Simulation summary

crystal, system, theory, remark, result
amorphous In-Ga-Zn oxide (In:Ga:Zn = 1:1:2), "Ga atom (bonded to 4 O; 3.01 Å from the defect) at an O vacancy holding two H (charge 0; as two H on metals; the missing O was bonded to 1 Ga and 2 Zn; nearest metals Ga at 1.9 Å, Zn at 1.9 Å, Zn at 2.1 Å, Zn at 3.1 Å and Ga at 3.3 Å)", r2SCAN, not checked against measurements; a learned potential made the glass; with the core hole its sign may differ, initial-state Ga 1s binding energy relative to the average for gallium in the defect-free film -0.21 eV; initial-state Ga 1s core-level binding energy shift relative to the same atom in the defect-free structure 0.00 eV
SiFN(CH3)2* → N(CH3)2* + SiF* on the Si-terminated HfSi(210) surface (b < c < a), -, rev-vdW-DF2, the saddle has no imaginary mode on a rigid slab, N-Si bond length in the transition state (breaking bond) 3.96 Å; net charge on the adsorbate at the saddle point (Bader partitioning) -0.82 e; ZPE correction to the forward barrier -0.08 eV